Simulation summary

According to BEEF-vdW on rev-vdW-DF2 geometries, an ordered monolayer of the phosphonic acid C12H27O3P (R-PO(OH)2 → RPO3H* + H*, R = dodecyl, H* on a surface anion) on clean TiO2 anatase (101) (coverage 3.45 molecules nm⁻², 2 per surface cell) (remark: this kind of calculation missed its lab check; such changes were mostly too negative) has a vacuum level shift ΔE_vac on coating, excluding band bending of -1.27 eV.
According to HSE06 (partly with r²SCAN force constants) + T-matrix and Boltzmann transport, a hydrogen interstitial in cassiterite (SnO2) (q = +1, defect density 1×10²⁰ cm⁻³, without phonon-carrier scattering, orientational average) (remark: the same calculation in r2SCAN missed its lab check on dopants that give free carriers; the defect's scattering is probably a little low) has a κ_lat at 300 K with boundary scattering (L = 20 nm) of 11.4 W m⁻¹ K⁻¹, a κ_lat at 300 K with boundary scattering (L = 100 nm) of 21.5 W m⁻¹ K⁻¹ and a κ_lat at 300 K with boundary scattering (L = 1000 nm) of 33.8 W m⁻¹ K⁻¹.
At the r²SCAN+rVV10 on rescaled rev-vdW-DF2 geometries level, I in place of one Pd atom in the top plane of the Pd(111) surface (I relaxes off the site) (remark: the same calculation in rev-vdW-DF2 missed its lab check on pure metals) shows a substitution energy of I for Pd (I referenced to gas-phase HI minus ½ H2, Pd to solid Pd) of -1.59 eV and an energy of the impurity at this site relative to the same kind of site 4.5 Å deep (negative means more stable here) of -2.00 eV.
At the DD-PBE0 level, F on O's site in amorphous In-Ga-Zn oxide (In:Ga:Zn = 5:1:3) (at an O site originally bonded to Zn at 2.06 Å, In at 2.09 Å, In at 2.12 Å, In at 2.46 Å) (remark: a learned potential made the glass; not checked against measurements; one site in one model) shows a transition level ε(+1/-1) measured down from the CBM of -0.61 eV.
At the B2GP-PLYP-D3(BJ)//ωB97X-D3(BJ) level, gaseous AlCl(NEt2) (name: chloro(diethylamido)aluminium) (remark: not checked against measurements) shows a vertical ionisation energy (VIE) of 7.74 eV, an adiabatic ionization potential of 6.45 eV, a vertical EA of 1.05 eV, an EA_adiab of 1.68 eV and a vertical detachment energy (VDE) of the anion of 2.11 eV.
According to r²SCAN+rVV10//rev-vdW-DF2, scission of surface-bound CHCHCHCC into surface-bound CHCHCC and CH on Cu(111) (remark: not checked against measurements) has an energy change of the surface reaction, each species adsorbed on its own of 1.16 eV.
According to PBEsol (partly with r²SCAN force constants) + T-matrix and Boltzmann transport, a lithium atom occupying a silicon lattice site in β-Si3N4 (q = -3, defect density 1×10²⁰ cm⁻³, without phonon-carrier scattering, orientational average) (remark: the same calculation in r2SCAN missed its lab check on dopants that give free carriers; the defect's scattering is probably a little low; this method makes the pure crystal's conductivity far too high; a defect's relative effect may be much too large) has a suppression of the phonon thermal conductivity at 300 K of 49 %.
At the scalar-relativistic LDA level, a neutral He atom interacting with a neutral Al atom in vacuum (ΔE = E_pair − ΣE_atom, lowest electronic state identified) (remark: not checked against measurements) shows an interaction potential at an internuclear distance of 0.05 Å of 5441.5 eV, an interaction potential at an internuclear distance of 0.07 Å of 3502.3 eV, an interaction potential at an internuclear distance of 0.1 Å of 2113.6 eV, an interaction potential at an internuclear distance of 0.125 Å of 1496.5 eV, an interaction potential at an internuclear distance of 0.15 Å of 1105.1 eV and an interaction potential at an internuclear distance of 0.2 Å of 658.3 eV.
According to ωB97M-V/SMD//B3LYP-D4, the fourth transition state in the aqueous cleavage of the Ge-O bond of Ge(OH)3-OGe(OH)3 (a cluster model of GeO2) by water (3 further explicit waters, in pure water, associative path; at this point: Ge-O breaks) has a Ge-O Wiberg bond order (bond to the leaving group) of 0.19, an intrinsic atomic orbital (IAO) charge on the Ge center of 1.76 e and a leaving-oxygen IAO charge of -0.83 e.
According to ωB97M-V/SMD//B3LYP-D4 with 12 explicit outer waters, CO3²⁻ binding to [Fe(H2O)6]³⁺ in water to give [Fe(HCO3)(OH)(H2O)4]⁺ with release of H2O (ligand, in any protonation state: carbonate) (remark: this method missed its lab check; the method's mean absolute error on like measurements is 1.8 log units) has a log K for binding at 25 °C of 11.4 and a standard Gibbs free energy of reaction at 25 °C of -65.3 kJ mol⁻¹.
At the DFT-r2SCAN level, a carbon interstitial in ferroelectric orthorhombic HfO2 (lowest-energy structure on the migration pathway) (remark: a rival form or path lies close; not checked against measurements) shows a P_min (q = -2, EF at VBM), lowest principal value of the elastic dipole tensor Pij (P > 0 for expansion) of 2.6 eV, a middle principal elastic dipole moment at charge -2, Fermi level at VBM (sign convention: positive expands the crystal) of 13.0 eV and a most positive principal value of the elastic dipole tensor for charge state -2, Fermi level pinned at the VBM (positive for an expansive defect) of 25.6 eV.
According to r²SCAN+rVV10//rev-vdW-DF2, Ir2Si [Pnma, no. 62] (remark: not checked against measurements) has a temperature-dependent free energy of formation evaluated at 200 °C in the harmonic approximation of -0.496 eV/atom, a temperature-dependent free energy of formation evaluated at 300 °C in the harmonic approximation of -0.497 eV/atom and a temperature-dependent free energy of formation evaluated at 400 °C in the harmonic approximation of -0.498 eV/atom.
At the r²SCAN+rVV10 level, a single Mo adatom on the W(110) surface alloy with 25 at.% Ga in the outermost layer (remark: not checked against measurements; the added element's arrangement is assumed) shows a lowest hopping diffusion barrier of 1.457 eV.
According to PBE0-D3(BJ)//ωB97X-D3(BJ), the gas-phase electron-impact dissociative ionization YCl2(NCO) + e⁻ → NCO⁺ + YCl2 + 2e⁻ (remark: not checked against measurements) has a thermodynamic energy threshold E_thr at 0 K of 16.96 eV.
According to transition-state theory on r²SCAN+rVV10 (no better than guessing on published processes), the initial uptake of (benzene)(1,3-cyclohexadiene)ruthenium after the inhibitor (dimethylamino)trimethylsilane (100 Pa; a layer with a one-molecule gap in each cell wherever it stays, which leaves SiOCH with none) on bare Ru(0001) versus methylated amorphous SiO2 (a model of SiOCH), with 2.8 Si-CH3 and 1.4 OH per nm² (precursor at 10 Pa) (remark: this method missed its lab check on sticking probabilities; first steps on ideal surfaces, not a film's selectivity; one patch of a glass that a learned potential made; the limits are for a further step that takes 1 s or no time; the slab may have a lower form; this approach missed its lab check on selectivity; uptake on Ru(0001) may be too high; uptake on SiOCH may be too low) has a lower limit of log_10[R_uptake(Ru(0001))/R_uptake(SiOCH)] at 150 °C of 9.9, a lower limit of log_10[R_uptake(Ru(0001))/R_uptake(SiOCH)] at 250 °C of 9.2, a lower limit of log_10[R_uptake(Ru(0001))/R_uptake(SiOCH)] at 350 °C of 8.8, an upper limit of the log10 uptake-rate ratio Ru(0001)/SiOCH at 150 °C of 12.4, an upper limit of the log10 uptake-rate ratio Ru(0001)/SiOCH at 250 °C of 13.8 and an upper limit of the log10 uptake-rate ratio Ru(0001)/SiOCH at 350 °C of 14.7.
At the harmonic transition-state theory on r²SCAN+rVV10//rev-vdW-DF2 level, the reaction ScCp3* → Sc(cyclo[CCHCHCHCH])Cp2* + H* on Al/Sc-terminated Al3Sc(111) (remark: the same calculation in rev-vdW-DF2 missed its lab check on barriers; the surface itself rearranges; a lower path, on which other bonds change too, may exist) shows a base-10 logarithm of the per-site reverse rate constant in s⁻¹ at 300 °C and unit coverages of -3.9.